Computed values

RuPt2CuAl8 in P422, Ga substituting for Pt (next to 8 Al and 2 Cu), 1 in 8; PBEsol (remark: doubtful: the cells may differ in a second way, such as a distortion that only some of them made, so their differences needn't come from the stated change); density of states within about 0.4 eV of the Fermi energy: 0.442 states/eV per atom
Ti2WMoTe8 in Pmm2, No. 25, neutral Li in an interstitial position, 24-atom cell; r2SCAN+rVV10; density of states within about 0.4 eV of the Fermi energy: 0.533 states/eV per atom
D022 VPt3, substitutional Sc impurity at the Pt site (site 2 of 2), 1 in 27; PBEsol; density of states within about 0.4 eV of the Fermi energy: 0.892 states/eV per atom; spin polarization around the Fermi energy: 19.48 %; net μ_spin per cell: 4.422 μ_B; maximum atom-resolved spin moment: 0.624 μ_B
RbIn4 in I4/mmm, neutral In vacancy (5-fold site), 25-atom cell; r2SCAN; density of states within about 0.4 eV of the Fermi energy: 0.395 states/eV per atom
Co5Pt3Ni6 in P3m1, No. 156; rev-vdW-DF2; density of states within about 0.4 eV of the Fermi energy: 1.278 states/eV per atom; spin polarization around the Fermi energy: -63.18 %; maximum atom-resolved spin moment: 1.775 μ_B
Ti2AlC MAX phase in P63/mmc, No. 194, substitutional Si impurity at the Ti site, 1 in 16; optB88-vdW; density of states within about 0.4 eV of the Fermi energy: 0.417 states/eV per atom
InCoSb in F-43m, No. 216; HSEsol; density of states within about 0.4 eV of the Fermi energy: 0.425 states/eV per atom
ScZr4Se8 in R-3m, No. 166, neutral Sc self-interstitial, 26-atom cell; r2SCAN+SOC; density of states within about 0.4 eV of the Fermi energy: 0.477 states/eV per atom
Pd2AuCu9 in P4/mmm, No. 123; BEEF-vdW; density of states within about 0.4 eV of the Fermi energy: 0.283 states/eV per atom
Co5NiS8 in F-43m, No. 216; BEEF-vdW; density of states within about 0.4 eV of the Fermi energy: 0.693 states/eV per atom
VMo2NbSe8 in P-6m2, No. 187, substitutional P impurity at the Se site (site 4 of 4), 1 in 24; r2SCAN (remark: doubtful); density of states within about 0.4 eV of the Fermi energy: 0.246 states/eV per atom; spin polarization around the Fermi energy: 7.40 %; net μ_spin per cell: 5.058 μ_B
Sr4Pt3Ga in Pmm2, neutral Ga-on-Pt antisite (next to 2 Ga), 32-atom cell; BLYP; density of states within about 0.4 eV of the Fermi energy: 0.456 states/eV per atom
Hf4CN3 in P4/mmm, No. 123, neutral missing N atom (site 1 of 2), 32-atom cell; PBEsol; density of states within about 0.4 eV of the Fermi energy: 0.302 states/eV per atom
CaIrGaAl in R3m, No. 160, neutral missing Al atom, 52-atom cell; HSE06; density of states within about 0.4 eV of the Fermi energy: 0.332 states/eV per atom
FeIr4Co3 in C2/m; PBEsol (remark: doubtful: it relaxed to a cell whose proportions differ from the given one's by over 8%); density of states within about 0.4 eV of the Fermi energy: 1.300 states/eV per atom; spin polarization around the Fermi energy: 2.11 %; maximum atom-resolved spin moment: 2.025 μ_B
Sc2AlN in P63/mmc, No. 194, substitutional C impurity at the N site, 25% C; MS-PBEl; density of states within about 0.4 eV of the Fermi energy: 0.463 states/eV per atom
cerium ditelluride (CeTe2) in P4/nmm, No. 129, neutral missing Te atom (8-fold site), 24-atom cell; PBEsol (remark: doubtful); density of states within about 0.4 eV of the Fermi energy: 2.960 states/eV per atom; net μ_spin per cell: 5.79 μ_B
Ca2Pd3Au in R-3m, No. 166, neutral C in an interstitial position, 24-atom cell; vdW-DF2; density of states within about 0.4 eV of the Fermi energy: 0.384 states/eV per atom
Ba2Pt2Ga3Pb in P1, No. 1; r2SCAN; density of states within about 0.4 eV of the Fermi energy: 0.494 states/eV per atom
Sr7Au3 in P63mc; r2SCAN+SOC; density of states within about 0.4 eV of the Fermi energy: 0.791 states/eV per atom
CuZnBi in F-43m, neutral Zn-on-Bi antisite, 24-atom cell; LDA; density of states within about 0.4 eV of the Fermi energy: 0.351 states/eV per atom
TaVIrCo2 in Cmmm; SCAN+rVV10; density of states within about 0.4 eV of the Fermi energy: 0.844 states/eV per atom
Zr8C2SO in C2/m, No. 12; HSE06; density of states within about 0.4 eV of the Fermi energy: 0.534 states/eV per atom
ScHfSb in P4/nmm, No. 129, substitutional Ge impurity at the Sb site, 1 in 8; N12; density of states within about 0.4 eV of the Fermi energy: 0.797 states/eV per atom